Ba₂OS (Pnma, No. 62)
functional: r2SCAN+rVV10
average partial charge on barium by Bader partitioning: 1.45 e
average partial charge on oxygen by Bader partitioning: -1.47 e
average partial charge on sulfur by Bader partitioning: -1.44 e

C9H17CoN6 (P-1)
functional: r2SCAN+rVV10
average partial charge on cobalt by Bader partitioning: 1.14 e
average partial charge on carbon by Bader partitioning: 0.45 e
average partial charge on nitrogen by Bader partitioning: -1.27 e
average partial charge on hydrogen by Bader partitioning: 0.14 e

SrCu2In3 (P6/mmm)
functional: DFT (r2SCAN)
average partial charge on strontium by Bader partitioning: 1.37 e
average partial charge on copper by Bader partitioning: -0.37 e
average partial charge on indium by Bader partitioning: -0.21 e

Sr₂Pt₂Sn₃ (C2/m, No. 12)
functional: DFT (r2SCAN)
average partial charge on strontium by Bader partitioning: 1.36 e
average partial charge on platinum by Bader partitioning: -1.41 e
average partial charge on tin by Bader partitioning: 0.03 e

graftonite-type Mn3(PO4)2 (P21/c)
functional: r2SCAN+U
average partial charge on manganese by Bader partitioning: 1.59 e
average partial charge on phosphorus by Bader partitioning: 3.87 e
average partial charge on oxygen by Bader partitioning: -1.57 e

CuAu₄Al₂ (R-3m, No. 166)
functional: DFT (r2SCAN)
average partial charge on copper by Bader partitioning: 0.29 e
average partial charge on gold by Bader partitioning: -1.08 e
average partial charge on aluminum by Bader partitioning: 2.01 e

Rb₃UPu₃S₈ (R-3m, No. 166)
functional: r2SCAN+rVV10
average partial charge on rubidium by Bader partitioning: 0.81 e
average partial charge on uranium by Bader partitioning: 2.11 e
average partial charge on plutonium by Bader partitioning: 1.83 e
average partial charge on sulfur by Bader partitioning: -1.25 e

Sr₂Rh₃IrSn₄ (P-4m2, No. 115)
functional: DFT (r2SCAN)
average partial charge on strontium by Bader partitioning: 1.42 e
average partial charge on rhodium by Bader partitioning: -0.98 e
average partial charge on iridium by Bader partitioning: -1.12 e
average partial charge on tin by Bader partitioning: 0.30 e